DFT results

r²SCAN predicts that orthorhombic Pt5Ga3 (No. 55) has a density of electronic states g(E) within roughly 0.4 eV on either side of the Fermi level of 0.279 states/eV per atom, a G_Hill of 49.92 GPa, a polycrystalline Young's modulus (Hill) of 138.4 GPa, a Poisson's ratio (Voigt–Reuss–Hill average) of 0.386, a longitudinal wave speed c_L in a polycrystal of 4.035 km/s and a polycrystalline shear wave velocity of 1.738 km/s.
HSE06 predicts that a neutral Al vacancy in MgHfAl2 (P4/mmm) (32-atom cell) has a density of electronic states g(E) within roughly 0.4 eV on either side of the Fermi level of 0.274 states/eV per atom.